Computed values

When He at an interstitial site (He(i)) in TiSi2 (titanium disilicide) [Fddd, No. 70] (He partial pressure 1 bar, compound phases not considered) is calculated with DFT-r2SCAN (remark: not checked against measurements), the log10 of the solubility in He atoms per host atom (100 °C) is -60.1, the log10 of the solubility in He atoms per host atom (400 °C) is -36.0 and the log10 of the solubility in He atoms per host atom (800 °C) is -24.7.
When the gas-phase dissociative ionization e⁻ + RhHCl → RhH + Cl⁺ + 2 e⁻ is calculated with r2SCAN-D4//ωB97X-D3(BJ) (remark: not checked against measurements), the thermochemical threshold energy at 0 K is 16.33 eV.
We ran ωB97M-V//ωB97X-D3(BJ) on dissociative electron attachment to gas-phase BH(OH)2 forming OH⁻ and BH(OH) (remark: not checked against measurements) and found that its thermochemical threshold energy at 0 K is 4.70 eV.
When Mn on Hf's site in monoclinic HfO2 [P21/c] (net spin 4 μB at charge -1 and 5 μB at charge -2) is calculated with DD-r2SCAN (remark: the host also self-traps holes; such values missed their lab check), the emission width at 0 K (hole capture at charge -2) is 0.51 eV.
When an H atom (neighbours Ga at 1.56 Å (which has 3 O), Zn at 2.08 Å (4 O); nearest O at 2.40 and 2.63 Å) at interstitial H (charge -1; as H on metal; nearest metals Ga at 1.6 Å, Zn at 2.1 Å, In at 2.7 Å, Zn at 3.2 Å and Ga at 3.3 Å) in amorphous In-Ga-Zn oxide (In:Ga:Zn = 1:3:6) is calculated with HSE06 on r2SCAN geometries (remark: such values missed their lab check, which had only other elements; a learned potential made the glass; usually not the lowest form at this charge; includes a lasting rearrangement of the glass), the quadrupole coupling C_Q of ²H is 0.075 MHz and the field-gradient asymmetry η is 0.14.
We ran a collision-limit estimate on PBE0-D3(BJ) on the gas-phase reaction Cr(CO)5(thf) → Cr(CO)5 + THF (thf: tetrahydrofuran) (remark: not checked against measurements) and found that its log10 of an upper bound on the high-pressure rate constant in s⁻¹ (200 °C) is 7.9, its log10 of an upper bound on the high-pressure rate constant in s⁻¹ (300 °C) is 9.8 and its log10 of an upper bound on the high-pressure rate constant in s⁻¹ (400 °C) is 11.2.
When the exchange reaction SiH2Cl2(g) + Zn(C2H5)2(g) → SiHCl2CH2CH3(g) + ZnH(C2H5)(g) is calculated with transition-state theory with Eckart tunneling on PW6B95-D3(BJ)//ωB97X-D3(BJ) (remark: not checked against measurements), the log10 of the rate constant in cm³ molecule⁻¹ s⁻¹ (100 °C, high-pressure limit) is -29.1, the log10 of the rate constant in cm³ molecule⁻¹ s⁻¹ (200 °C, high-pressure limit) is -26.2, the log10 of the rate constant in cm³ molecule⁻¹ s⁻¹ (300 °C, high-pressure limit) is -24.3 and the log10 of the rate constant in cm³ molecule⁻¹ s⁻¹ (400 °C, high-pressure limit) is -23.0.
When the gas-phase reaction Sn(iBu)Cl3 → SnCl3 + iBu is calculated with ωB97M-V//PBE0-D3(BJ), the bond dissociation enthalpy at 298 K is 280.7 kJ/mol, the Gibbs energy of reaction at 298 K and 1 bar is 224 kJ/mol, the Gibbs energy of reaction at 500 K and 1 bar is 183 kJ/mol and the Gibbs energy of reaction at 700 K and 1 bar is 142 kJ/mol.
We ran PBEsol on r2SCAN+rVV10 geometries on rutile TiO2 with 2 Ti replaced by Te in a supercell of 8 formula units (one quasirandom arrangement, vanishing stress tensor, sp. gr. Cm, ideal rutile crystal axes labeled so that a ≤ b) (remark: not checked against measurements) and found that its mean Born effective charge of Ti along a is 5.93 e, its mean Born effective charge of Ti along b is 5.93 e, its mean Born effective charge of Ti along c is 7.20 e, its mean Born effective charge of Te along a is 5.85 e, its mean Born effective charge of Te along b is 5.85 e and its mean Born effective charge of Te along c is 6.90 e.
We ran DFT-r2SCAN on an extra ruthenium atom in phosphosilicate glass with a 1:8 P-to-Si ratio (EF = Eg/2 above the VBM) (remark: not checked against measurements; the glass is a bond-switching model) and found that its most stable charge state is 0.00 e.
We ran DFT-PBEsol on vacancy-compensated Al-doped Pca2₁ HfO2, Al on 12.5% of cation sites and vacancies on 3.12% of O sites (film orientation (001), biaxial strain +2%, alloy model: one Hf28Al4O62 SQS, domain state: single, tensor axes: 1 = long axis, 3 = P direction from the fluorite reference) (remark: not checked against measurements; a more distorted form of the stress-free polar phase is lower) and found that its elastic constant C11 is 166 GPa, its elastic constant C22 is 333 GPa, its elastic constant C33 is 294 GPa, its elastic constant C23 is 107 GPa, its elastic constant C13 is 37 GPa and its elastic constant C12 is 67 GPa.
We ran r2SCAN+rVV10 on a surface Si atom (bonded to 3 O, and to O of the adsorbate; 2.3 Å below the adsorbate-free surface's top heavy atom) beside reacted N2O (turned into CH3N2O (with CH3 from the slab, on Si)) on α-cristobalite SiO2(101) with 4.9 Si-CH3 per nm² (coverage 0.61 per nm²) (remark: other products may be lower) and found that its bond length Si-O is 1.61 Å and its bond length Si-O (to the adsorbate) is 1.66 Å.